3C-silicon carbide, boron dopant on a silicon site next to a boron dopant on a silicon site, 3C polytype, charge -1, spin 1/2, about Cs symmetry, nucleus: Si with 4 C at 1.88 to 1.90 Å, 4.92 Å from the atom with the most spin, mean of 2 alike / PBEsol on HSE06 geometries (remark: the isotropic part lacks core polarization) / isotropic part of the ²⁹Si hyperfine tensor: -10.4 MHz / ²⁹Si anisotropic hyperfine parameter b (with A∥ = a + 2b): -2.35 MHz